Simulation summary

Within r²SCAN+rVV10, Sn-doped wurtzite Zn₀.₆₇Mg₀.₃₃O with Sn on 2.08% of cation sites and charge-compensating vacancies on 2.08% of cation sites (unstressed, disorder represented by a single Zn₃₀Mg₁₆SnO₄₈ quasirandom cell) (remark: not checked against measurements) is found to have a basal-plane static dielectric constant at fixed strain of 7.40 and a static dielectric constant along c at fixed strain of 9.96.
Within r²SCAN+rVV10, wurtzite Al0.83Sc0.17N with Gd on 16.7% of the cation sites (stress-free, one quasi-random Al32Sc8Gd8N48 cell) is found to have a basal-plane static dielectric constant at fixed strain of 10.27 and a static dielectric constant along c at fixed strain of 12.98.
wurtzite ZnO with 16.7% Mg on the cation sublattice ((0001) film, -1% biaxial strain, one Zn₄₀Mg₈O₄₈ SQS) was studied in PBEsol (remark: not checked against measurements), where its basal-plane static dielectric constant at fixed strain equals 8.69 and its static dielectric constant along c at fixed strain equals 9.54.
wurtzite GaN with 33.3% Gd on the cation sublattice ((0001) film, 0% biaxial strain, one Ga₃₂Gd₁₆N₄₈ SQS) was studied in r²SCAN+rVV10 (remark: not checked against measurements), where its basal-plane static dielectric constant at fixed strain equals 11.98 and its static dielectric constant along c at fixed strain equals 15.00.
wurtzite Zn0.67Mg0.33O with Ti on 2.08% of the cation sites and compensating vacancies on 2.08% of the cation sites (stress-free, one quasi-random Zn30Mg16TiO48 cell) was studied in r²SCAN+rVV10 (remark: not checked against measurements), where its basal-plane static dielectric constant at fixed strain equals 7.44 and its static dielectric constant along c at fixed strain equals 8.76.
wurtzite GaN with Lu on 8.33% of the cation sites ((0001) film at 0% biaxial strain, one quasi-random Ga44Lu4N48 cell) was studied in r2SCAN (remark: not checked against measurements), where its basal-plane static dielectric constant at fixed strain equals 9.89 and its static dielectric constant along c at fixed strain equals 11.20.
O-doped wurtzite Al₀.₈₃Sc₀.₁₇N with O on 6.25% of anion sites and charge-compensating vacancies on 2.08% of cation sites (unstressed, disorder represented by a single Al₃₉Sc₈N₄₅O₃ quasirandom cell) was studied in r2SCAN, where its basal-plane static dielectric constant at fixed strain equals 8.44 and its static dielectric constant along c at fixed strain equals 12.16.
wurtzite AlN co-doped with Mg (12.5% of cation sites) and Sn (12.5% of cation sites) (unstressed, disorder represented by a single Al₃₆Mg₆Sn₆N₄₈ quasirandom cell) was studied in PBEsol, where its basal-plane static dielectric constant at fixed strain equals 9.08 and its static dielectric constant along c at fixed strain equals 10.93.